[r2SCAN+U] iseite (Mn₂Mo₃O₈): net spin moment = 0.00 μB/atom
[r2SCAN+rVV10] MgTlBi [P4/nmm]: ΔHf = -0.20 eV per atom